1. 4H-SiC (P63mc), C on Si's site next to P on Si's site, 4H polytype, charge +1, on the Si site with 4 C at 1.88 to 1.89 Å: DFT (r2SCAN) Bader charge on a single C atom at 3.2 Å from the defect centre -2.41 e, mean QTAIM charge q(Si) of 2 atoms 3.4 Å from the centre of the defect 2.70 e, mean QTAIM charge q(Si) of 2 atoms 4.0 Å from the centre of the defect 2.71 e, Bader charge on a single Si atom at 4.5 Å from the defect centre 2.71 e, Bader charge on a single Si atom at 4.6 Å from the defect centre 2.72 e
2. TiAl (P4/mmm, tetragonal), N trapped at a vacancy of Ti, N with 2 Al and 3 Ti neighbors, incl. vacancy formation, μ_N from NH3 with H2 released, μ_Ti from pure Ti: PBEsol on rescaled r2SCAN geometries (remark: not checked against measurements; run without spin, though r2SCAN would give the crystal moments; a site further from the vacancy may bind it more) energy of solution ΔE_sol (ZPE not included) 0.77 eV, ΔE_sol (with r2SCAN ZPE correction) 0.35 eV
3. gaseous SnH3I, name: trihydridoiodotin: ωB97X-D3(BJ) center–ligand internuclear distance R(Sn–H) 1.695 angstrom, tin–iodine distance 2.643 angstrom, H–Sn–H valence angle 111 degrees, smallest H–Sn–I valence angle 107 degrees, largest ∠H–Sn–I 108 degrees
4. gas-phase reaction InMe2(CF3) → InMe(CF3) + Me: a collision-limit estimate on ωB97M(2)//PBE0-D3(BJ) (remark: not checked against measurements) log10 k∞ (s⁻¹), upper bound, 200 °C -12.7, log10 k∞ (s⁻¹), upper bound, 300 °C -7.4, log10 k∞ (s⁻¹), upper bound, 400 °C -3.7
5. single gas-phase pair of neutral H and Ni atoms, lowest electronic state found, head-on collision, vs. center-of-mass energy: scalar-relativistic PBE0 (remark: not checked against measurements) closest-approach distance at 1000 eV 0.1566 angstrom, closest-approach distance at 3000 eV 0.0781 angstrom
6. amorphous Si3N4 with 4.3 NH2 and 4.3 NH per nm², reaction [C5H7O2]* + Hf(NO3)4 → NO3* + [C5H7O2]Hf(NO3)3 at a full inhibitor layer of acetylacetone (enol) (bound by Hacac + NH2* → C5H7O2* + NH3; 3.4 per nm²), less one molecule per cell,, 1.16 nm² cell, gas at 10 Pa: transition-state theory on rev-vdW-DF2//r2SCAN+rVV10 (remark: not checked against measurements; from a constrained structure, not a true saddle; its edge-sharing tetrahedra may be unusually reactive; one patch of a glass that a learned potential made; the separated products may be too high; the slab has a lower form; with estimated vibrations) log10 of the net rate per site in s⁻¹ at 150 °C, ignoring competing reactions -21.1, log10 of the net rate per site in s⁻¹ at 250 °C, ignoring competing reactions -17.2, log10 of the net rate per site in s⁻¹ at 350 °C, ignoring competing reactions -15.1
7. gas-phase dissociative ionization e⁻ + SiF3(acac) → SiF2(acac)⁺ + F + 2 e⁻, acac: acetylacetonato: B2GP-PLYP-D3(BJ)//ωB97X-D3(BJ) (remark: not checked against measurements) thermochemical threshold Eth(0 K) 11.24 eV
8. CO2 on Mo(111): r2SCAN+rVV10//rev-vdW-DF2 (remark: the same calculation in rev-vdW-DF2 missed its lab check on binding energies) harmonic free energy of adsorption at 10 Pa and 200 °C -1.08 eV, harmonic free energy of adsorption at 10 Pa and 300 °C -0.83 eV, harmonic free energy of adsorption at 10 Pa and 400 °C -0.59 eV
9. amorphous GaZnO_x (Ga/Zn = 2/1), O atom (neighbours Ga at 1.89 Å (which has 4 O), Ga at 1.91 Å (4 O), Zn at 2.11 Å (4 O), Zn at 2.20 Å (4 O)), sample 2, generated by quenching, no defect introduced: LAK ΔSCF on r2SCAN geometries (remark: not checked against measurements; a learned potential made the glass) O 1s core-level binding energy shift relative to the O average in the defect-free film 0.55 eV
10. a-InGaZnO (In:Ga:Zn = 5:1:6), Ga atom (with a share of the trapped electrons; neighbours O at 1.92, 1.93 and 1.94 Å; nearest metal Zn at 2.46 Å; 1.74 Å from the defect) at an O vacancy (charge 0; the missing O was bonded to 1 In, 1 Ga and 1 Zn; nearest metals Zn at 1.5 Å, Ga at 1.7 Å, In at 2.7 Å, Zn at 3.2 Å and Zn at 3.4 Å): r2SCAN ΔSCF (remark: not checked against measurements; a learned potential made the glass; it may ionize in a larger cell) Ga 2p core-level binding energy shift relative to the Ga average in the defect-free film -0.90 eV
11. amorphous SiOCN with 11% H (modelled as Si40O40N18C10H14), one CH4 molecule, at one cell's lowest site, centred 2.94 Å from the nearest atom of the undisturbed glass, closest contact H to H 2.45 Å, at rest: r2SCAN+rVV10 (remark: the glass is a bond-switching model) harmonic vibrational frequency of the guest's highest mode with the glass atoms frozen 3130 cm-1, 2nd highest harmonic vibrational wavenumber of the guest in the rigid glass 3110 cm-1, 3rd highest harmonic eigenfrequency of the guest with the glass immobilised 3110 cm-1, harmonic vibrational frequency of the guest's 4th highest mode with the glass atoms frozen 2990 cm-1, harmonic vibrational frequency of the guest's 5th highest mode with the glass atoms frozen 1550 cm-1, harmonic vibrational frequency of the guest's 6th highest mode with the glass atoms frozen 1540 cm-1
12. clean W(110) surface, bis(cyclopentadienyl)dimethylhafnium adsorbed on a full inhibitor layer of aniline (bound by aniline → C6H6N* + ½ H2; 2.0 per nm²), less one molecule per cell,, supercell area of 1.48 nm²: transition-state theory on optB88-vdW//r2SCAN+rVV10 (remark: not checked against measurements; with estimated vibrations) Arrhenius parameter Ea of molecular desorption at 250 °C 1.58 eV, log10 of the first-order rate constant for molecular desorption in s⁻¹ at 150 °C 1.5, log10 of the first-order rate constant for molecular desorption in s⁻¹ at 250 °C 5.1, log10 of the first-order rate constant for molecular desorption in s⁻¹ at 350 °C 7.5
13. GaN(0001), with three F for every four top Ga atoms, cell area 1.40 nm²: HSE06-D3(BJ)//r2SCAN+rVV10 (remark: the polar slab has an unscreened field) valence band edge of the slab, referenced to the vacuum level -8.77 eV, slab EC relative to the vacuum level -5.46 eV
14. hydroxylated (111)-oriented slab of bixbyite Y2O3 with 3.1 bridged OH groups per nm², C atom (in C6H6N; bonded to H and 2 C, and to Y of the surface; one of 2 alike) of the adsorbed product of the step OH* + aniline → NHPh* + H2O, adsorption density 0.52 nm⁻²: PBEsol ΔSCF on r2SCAN+rVV10 geometries (remark: its lab check passed, but had no case like this; the product may have lower forms) C 1s core-level binding energy (CLBE, from the surface's pre-adsorption vacuum level, aligned to one measured peak) 288.39 eV
15. HfO2, tetragonal, S.G. P42/nmc, 3.12% of cation sites occupied by Ce, fully relaxed, single Hf31CeO64 SQS: hybrid DFT (HSE06) (remark: not checked against measurements) short lattice constant of the pseudocubic cell 5.069 angstrom, intermediate pseudo-cubic cell parameter 5.069 angstrom, largest of the three pseudocubic cell lengths 5.196 angstrom
16. α-Al2O3, N(O)-C(Al) associate, charge -1, spin 1/2, about C1 symmetry, nucleus: N with 1 C at 1.38 Å and 3 Al at 1.90 to 2.01 Å, part of the defect, 1.38 Å from the atom with the most spin: hybrid DFT (HSE06) (remark: this charge is never the stable one) ¹⁴N HFC principal value Aii (lowest in magnitude) -6.10 MHz, ¹⁴N HFC principal value Aii (second largest in magnitude) -6.40 MHz, largest-magnitude principal value of the ¹⁴N hyperfine tensor 11.1 MHz, part of the ¹⁴N hyperfine constant a_iso due to core-electron spin polarization -4.34 MHz
17. single gas-phase pair of neutral Ne and Lu atoms, lowest unrestricted SCF solution located: scalar-relativistic LDA (remark: unlike r2SCAN's) net number of unpaired spins at a separation of 0.7 Å 3, net number of unpaired spins at a separation of 0.8 Å 3
18. LaF3 (0001) surface, ligand transfer F* + Hacac → acac* + HF, which hands acac to a top La atom (originally bonded to 9 F), cell area 1.33 nm²: r2SCAN+rVV10 (remark: not checked against measurements) binding energy of the reactant on the surface before reaction (negative if bound) -1.30 eV, reaction energy from the separated reactants to the separated products, in the surface's lowest form found -0.02 eV
19. gas-phase reaction SnH3(OSiMe3) → SnH3 + OSiMe3: a collision-limit estimate on CCSD(T)//PBE0-D3(BJ) (remark: not checked against measurements) log10 k∞ (s⁻¹), upper bound, 200 °C -26.6, log10 k∞ (s⁻¹), upper bound, 300 °C -18.8, log10 k∞ (s⁻¹), upper bound, 400 °C -13.3
20. interstitial H near the interface of SiO2 with the polar 4H-SiC faces, (0001) and (000-1), 2.0 Å into the amorphous SiO2 from interface 2, the C face, (000-1), of 4H-SiC against SiO2, bonded to 1 O at charge +1, bonded to 1 C at charge -1: TASK (remark: one site in one model; the H stays a proton, with its electrons on the stack's own atoms; its depth differs with its charge; the same calculation in HSE06 missed its lab check) effective electron correlation energy, U_eff, of the defect in charge state 0 0.21 eV
21. aqueous cleavage of the Si-O bond of Si(C2H5)(OH)2-OSiH3 (a cluster model of a low-k film or a silane's monolayer) by water, associative route in pure H₂O, 3 explicit waters in addition to the reactants: ωB97M-V/SMD//B3LYP-D4 (remark: this method missed its lab check; in ωB97M-V/SMD it lies below a neighboring minimum, so is no barrier from that side) Gibbs free energy of the first transition state (Si-O bond formation and 2 H transfers) relative to the separated reactants at 25 °C 106.5 kJ mol⁻¹, ΔG‡ of the second TS (Si–O scission with H transfer, 25 °C) measured from the separated reactants 107.5 kJ mol⁻¹
22. otherwise adsorbate-free Si0.5Ge0.5(001) 2×1 surface, epitaxially strained to Si (−2.0%), reaction H* + H* → H2(g) (recombinative desorption) at neighbouring atoms of two dimers in one row (Si-H and Ge-H), surface supercell of 2.36 nm²: RPBE//r2SCAN+rVV10 (remark: r2SCAN+rVV10 missed its lab check on barriers; a higher saddle may lie on the way; one random arrangement of the alloy) activation energy barrier (Ea) 1.78 eV, reverse activation energy from the adsorbed products 0.63 eV
23. gas-phase reaction WF6 + Si(OOH)(OSiH3)3 → W(OOSi(OSiH3)3)F5 + HF, second reactant: a molecular model of a hydroperoxide; surface modeled: silica: transition-state theory with Eckart tunneling on ωB97M-V//ωB97X-D3(BJ) (remark: not checked against measurements) log₁₀[k∞(100 °C)/(cm³ molec⁻¹ s⁻¹)] -26.5, log₁₀[k∞(200 °C)/(cm³ molec⁻¹ s⁻¹)] -24.3, log₁₀[k∞(300 °C)/(cm³ molec⁻¹ s⁻¹)] -22.9, log₁₀[k∞(400 °C)/(cm³ molec⁻¹ s⁻¹)] -21.9
24. cell of 16 MgO formula units in the NaCl structure with 2 Be substituting for Mg, one quasi-random cell, (111) film at -2% biaxial strain, space group P1, pseudocubic axes a ≤ b ≤ c, single domain at 0 K and fixed strain: DFT-LDA (remark: the same calculation in r2SCAN+rVV10 missed its lab check; r2SCAN+rVV10 misses the rise in permittivity seen in real (Be,Mg)O films) orientationally averaged static dielectric constant 9.92, zero-frequency dielectric constant for E ⊥ film plane 9.54, static k-value in the a direction 10.5, b-axis static dielectric constant 9.52, c-axis static dielectric constant 9.70